Q: What does DD-PBE0 on HSE06 geometries give for Al on Zr's site next to Sc on Zr's site in monoclinic ZrO2 (P21/c) (charge -1, spin 1/2, about C1 symmetry, nucleus: Zr with 7 O at 2.06 to 2.31 Å, 4.01 Å from the atom with the most spin) (remark: this charge is never the stable one)?
A: The C_Q(⁹¹Zr) is -36.7 MHz and the Voronoi spin population of the atom is 0.000 electrons.

Q: What does DD-PBE0 on HSE06 geometries give for W on Hf's site next to interstitial O in HfZrO4 (Pc) (polar orthorhombic phase, Hf and Zr in alternate (001) planes, charge -2, spin 1, about C1 symmetry, nucleus: Zr with 8 O at 2.06 to 2.87 Å, 3.51 Å from the atom with the most spin) (remark: not checked against measurements)?
A: The C_Q(⁹¹Zr) is -17.8 MHz.